First-principles data

Compound	Symmetry	Case	Method	Remark	Result
YSc4N5	R-3m	+0.8% biaxial strain in the (10-10) plane	DFT-PBEsol	-	strain energy Es 1.943 meV atom⁻¹; direction-averaged in-plane stress σip (positive for tension) 3.579 GPa
Co1 O2 Zn1	#156	P3m1 order with 33% unlike pairs	DFT-HSE06	-	net spin moment 0.8 μ_B/atom
Nb1 O8 Si2 Y1	#82	-	PBE0	-	calculated minimum vertical band gap 5.029 eV
Hf1 La1 Na1 O6 Sn1	#82	-1.6% uniaxial strain along [110]	DFT-r2SCAN	doubtful	electron effective mass 1.11 m0
TiTeO4	Cmmm	on the lattice of HfTeO4	DFT-PBE	-	mean NN distance 2.083 Å; mean bond length between the Ti site and its 6 nearest neighbours 2.065 Å
γ-TiAl	P4/mmm	-	DFT-PBE	-	electronic density of states near the Fermi level (within about 0.2 eV) 0.897 states/eV per atom; mean carrier speed at the Fermi energy 3.691 10⁵ m/s
Ge1 Hf1 O4	#115	-	MACE-MPA-0 (machine-learned potential)	doubtful: the cell is unstable against strain in DFT	single-crystal elastic constant C11 271.6 GPa; single-crystal elastic constant C12 268.9 GPa; single-crystal elastic constant C13 64.08 GPa; single-crystal elastic constant C33 162.6 GPa; single-crystal elastic constant C44 -293.1 GPa
N2 O1 Ti2 Zr1	#107	-	RPBE	-	volume per atom 11 Å³ per atom
C1 Ge2 Si2 Ta1	#8	-	DFT-r2SCAN	-	calculated band gap 0.0 eV
C1 Ge3 Si2 Sn2	#38	+1.5% uniaxial strain along [010]	DFT (LDA)	-	calculated band gap 0.0 eV
HfZr2NbO8	P-4m2	at 12 GPa	DFT-PBEsol	-	ΔV/V -5.083 %
Ca2GdAu14Sb	P3m1	-	PBE+U	-	largest atomic spin magnetic moment 6.920 μB